- Ba8Au2P (space group C2/m), (100) surface, 13.2 Å film: PBEsol work function 2.43 eV
- HfSnS2 (space group R-3m), (11-20) surface, 13.9 Å film: r2SCAN work function 4.26 eV
- (110)-oriented Fe5Pt2Pd2Ni surface (space group P4mm, #99), 7.5 Å film: HSE06 work function 4.51 eV
- (11-20)-oriented BaCuSi surface (space group P-6m2, #187), 12.3 Å film: HSE06 work function 2.82 eV
- V6Mo (space group R-3), (11-20) surface, 16.7 Å film: SCAN+rVV10 work function 4.28 eV
- (101)-oriented Sc5Si3 surface (space group I4/mcm, #140), 9.5 Å film: HSE06 work function 3.44 eV
- (100)-oriented Mg5Sc4 surface (space group I4/mmm, #139), 9.4 Å film: PBEsol work function 3.48 eV
- (10-10)-oriented GdAgSi surface (space group P-62m, #189), 18.1 Å film: HSE06 (remark: doubtful: the k-mesh, or the interpolation on it, may be too coarse) work function 2.76 eV